DFT results

| Crystal | System | Theory | Remark | Result |
|---|---|---|---|---|
| a free-standing (100) film of 6 cation layers cut from non-polar orthorhombic (Pbcn) Hf0.5Zr0.5O2 | indexed on a 4.9 × 5.7 × 5.2 Å cell, Hf and Zr in alternate planes, with 1 HF taken up on each face per 30 Å² cell | one-shot HSE06 on r2SCAN+rVV10 orbitals and geometries | not checked against measurements; sensitive to the arrangement of H; the k-mesh can miss a band edge | EA (bulk band edge, mean of both faces) 2.60 eV |
| a free-standing (001) film of 2 cation layers cut from tetragonal (P42/nmc) ZrO2 | indexed on a 3.6 × 3.6 × 5.2 Å cell, with 2 H2O taken up on each face per 26 Å² cell | r2SCAN+rVV10 | not checked against measurements; it may have no barrier to the lower form; sensitive to the arrangement of H; only metastable; the k-mesh can miss a band edge | χ (from bulk CBM, face with higher E_vac) 1.55 eV; electron affinity (EA) based on the bulk conduction band edge, on the side where the vacuum level is lower 0.93 eV |
| isolated slab with 8 metal-atom layers built from bulk P42/nmc HfO2 in the (101) orientation | hkl in the 3.6 × 3.6 × 5.2 Å cell setting, O → 2 F substitution at a coverage of 4 per 45 Å² on each surface | one-shot HSE06 on r2SCAN+rVV10 orbitals and geometries | not checked against measurements; it may have no barrier to the lower form; only metastable; the k-mesh can miss a band edge | χ (from bulk CBM, face with higher E_vac) 4.36 eV; electron affinity (EA) based on the bulk conduction band edge, on the side where the vacuum level is lower 4.32 eV |
| a free-standing (10-10) film of 10 cation layers cut from α (corundum, R-3c) Ga2O3 | indexed on a 5.0 × 5.0 × 13.4 Å cell, bare | r2SCAN+rVV10 | not checked against measurements; the k-mesh can miss a band edge | EA (bulk band edge, mean of both faces) 4.31 eV |